Q: What does transition-state theory on r2SCAN+rVV10 give for the reaction OH* + MeSO3H → O3SMe* + H2O (MeSO3H = methanesulfonic acid) on amorphous SiO₂ surface with an OH density of 4.1 nm⁻² (1.45 nm² supercell, gas pressure 10 Pa) (remark: this method missed its lab check on sticking probabilities; one patch of a glass that a learned potential made; the slab has a lower form)?
A: The log10 of the net turnover frequency in s⁻¹ at 150 °C, neglecting competing reactions is 3.8, the log10 of the net turnover frequency in s⁻¹ at 250 °C, neglecting competing reactions is 2.8, the log10 of the net turnover frequency in s⁻¹ at 350 °C, neglecting competing reactions is 1.9 and the log10 of the net turnover frequency in s⁻¹ at 450 °C, neglecting competing reactions is 1.2.

Task: estimate the transition-state theory on optB88-vdW//r2SCAN+rVV10 result for the reaction [C6H5S]* + Mo(CO)6 → [C6H5S]Mo(CO)5* + CO at a full inhibitor layer of benzenethiol (bound by PhSH + NH2* → C6H5S* + NH3; 3.4 per nm²) on NH₂/NH-terminated amorphous Si₃N₄ (4.3 NH₂/nm², 4.3 NH/nm²) (1.16 nm² supercell, gas pressure 10 Pa) (remark: not checked against measurements; an unconfirmed saddle; its edge-sharing tetrahedra may be unusually reactive; one patch of a glass that a learned potential made; the separated products may be too high; the slab has a lower form; with estimated vibrations).
Answer: log10 of the net turnover frequency in s⁻¹ at 150 °C, neglecting competing reactions -25.8, log10 of the net turnover frequency in s⁻¹ at 250 °C, neglecting competing reactions -20.9 and log10 of the net turnover frequency in s⁻¹ at 350 °C, neglecting competing reactions -17.6